Computed values

reaction Ti(CH3)Cp2* → Ti(CH3)(Cp)* + (Cp)* on Si-terminated C49-TiSi2(021) (axes a < c < b) by harmonic transition-state theory on rev-vdW-DF2 (remark: this method missed its lab check on barriers; DFT didn't follow the whole path) => 200 °C forward rate constant, log10(k/s⁻¹) 2.8, 300 °C forward rate constant, log10(k/s⁻¹) 4.4, 400 °C forward rate constant, log10(k/s⁻¹) 5.6, log₁₀(k_−1/s⁻¹), reverse step, per site with θ = 1 for each reacting adsorbate, T = 300 °C -1.6
the reaction AlH(N(CH3)2)* → Al(N(CH3)2)* + H* on Al/Cu-terminated θ-CuAl2(101) by harmonic transition-state theory on RPBE//rev-vdW-DF2 => 200 °C forward rate constant, log10(k/s⁻¹) 6.6, 300 °C forward rate constant, log10(k/s⁻¹) 7.8, 400 °C forward rate constant, log10(k/s⁻¹) 8.6, log₁₀(k_−1/s⁻¹), reverse step, per site with θ = 1 for each reacting adsorbate, T = 300 °C 6.9
HCHO* → CH2* + O* on EtCp-precovered Ir(111) (1.9 EtCp/nm²), 1.61 nm² cell by harmonic transition-state theory on rev-vdW-DF2 (remark: this method missed its lab check on clean surfaces' barriers) => 200 °C forward rate constant, log10(k/s⁻¹) 3.4, 300 °C forward rate constant, log10(k/s⁻¹) 5.2, 400 °C forward rate constant, log10(k/s⁻¹) 6.4
SiH4* → SiH3* + H* on Ru(0001) with 3.1 nm⁻² of preadsorbed N,N'-dimethylacetamidinate, 1.59 nm² cell, Me-amd: N,N'-dimethylacetamidinate by harmonic transition-state theory on RPBE//rev-vdW-DF2 (remark: an adsorbed state may be short-lived; it may split as it lands) => 200 °C forward rate constant, log10(k/s⁻¹) 12.9, 300 °C forward rate constant, log10(k/s⁻¹) 12.9, 400 °C forward rate constant, log10(k/s⁻¹) 12.9
reaction Rh(acac)* → Rh* + acac* on Rh(100), acac: acetylacetonate by harmonic transition-state theory on optB88-vdW//rev-vdW-DF2 (remark: the same calculation in rev-vdW-DF2 missed its lab check on barriers; the barrier may be too low, as DFT didn't follow the whole path) => 200 °C forward rate constant, log10(k/s⁻¹) 4.5, 300 °C forward rate constant, log10(k/s⁻¹) 6.0, 400 °C forward rate constant, log10(k/s⁻¹) 7.1, log₁₀(k_−1/s⁻¹), reverse step, per site with θ = 1 for each reacting adsorbate, T = 300 °C 6.6
CH3CH* → CH2CH* + H* on Al/Ru-terminated RuAl(110) by harmonic transition-state theory on rev-vdW-DF2 (remark: this method missed its lab check on barriers) => 200 °C forward rate constant, log10(k/s⁻¹) 12.4, 300 °C forward rate constant, log10(k/s⁻¹) 12.6, 400 °C forward rate constant, log10(k/s⁻¹) 12.7, log₁₀(k_−1/s⁻¹), reverse step, per site with θ = 1 for each reacting adsorbate, T = 300 °C 8.6
the reaction Mo(PhMe)2* + O* → Mo(PhMe)* + cyclo[C(CH3)(O)CHCHCHCHCH]* on Mo(110) precovered with 9.1 O per nm², 1.75 nm² cell by harmonic transition-state theory on RPBE//rev-vdW-DF2 (remark: includes a transfer of charge that depends on the cell, and is probably overstated; the path may rise further; only an estimate, as no saddle converged; may be too fast, as any rise to the separated fragments isn't counted) => log10 of the forward rate coefficient in s⁻¹ per surface site at 200 °C, for unit coverages of the reactants -22.8, log10 of the forward rate coefficient in s⁻¹ per surface site at 300 °C, for unit coverages of the reactants -16.7, log10 of the forward rate coefficient in s⁻¹ per surface site at 400 °C, for unit coverages of the reactants -12.4
the reaction Ta(CH3O)4(NH)* → Ta(CH3OH)(CH3O)3N* on N-terminated ε-TaN(10-11) by harmonic transition-state theory on r2SCAN+rVV10//rev-vdW-DF2 (remark: the same calculation in rev-vdW-DF2 missed its lab check on barriers) => 200 °C forward rate constant, log10(k/s⁻¹) 1.3, 300 °C forward rate constant, log10(k/s⁻¹) 3.6, 400 °C forward rate constant, log10(k/s⁻¹) 5.1, log10 kr (s⁻¹) for the reverse reaction at 300 °C 7.5